Simulation summary

orthorhombic Y3SbO7 (Cmcm, #63), (001) surface, terminated by 2 O, with YSb beneath, from the bulk band edges by HSE -> E_vac − E_VBM 6.62 eV
monoclinic Na2Cu4S3 (C2/m, #12), substitutional erbium on the sodium site (Er_Na), Wyckoff position 4i (0.17, 0, 0.34), at the chemical potential limit that most favours the defect by r2SCAN with HSE06 band edges (remark: further charges may be stable) -> energy of formation for net charge 0 with the electron chemical potential at the VBM 1.95 eV
CrGeSe4 (C2/m) by r2SCAN+rVV10 -> E_exf 20.4 meV/Å^2, exfoliation energy 75 meV atom⁻¹, exfoliation energy for a more favorable stacking order 21.6 meV/Å^2, Fermi-level DOS of the isolated layer 0.36 per eV per atom, monolayer work function 6.10 eV
polar orthorhombic hafnium(IV) oxide (Pca21, #29), strontium–hydrogen complex (Sr_Hf–H_i) by HSE -> (−/3−) transition level above the valence band 4.14 eV, (−/3−) transition level below the conduction band 1.95 eV
magnesium monoxide (MgO), aluminum–fluorine complex (Al_Mg–F_O) by r²SCAN -> (2+/0) transition level above the valence band 5.20 eV
tetragonal Pt2RhSb (P4/mmm, #123), (101) surface, terminated by half a layer of PtSb, with PtRh beneath by r²SCAN -> change in distance of the outermost Pt atoms from the slab midplane on relaxation -0.24 Å, change in distance of the outermost Sb atoms from the slab midplane on relaxation -0.24 Å
hexagonal ordered ZrSb0.5P0.5 (P63/mmc, #194), (10-11) surface, Zr-terminated, with P beneath by r²SCAN -> work function φ 3.12 eV
cubic Ni7Pt (Fm-3m, #225), neutral nickel vacancy (V_Ni), under Ni-rich growth conditions, 4a site at x = 0, y = 0, z = 0 by r²SCAN -> ΔE_f 1.39 eV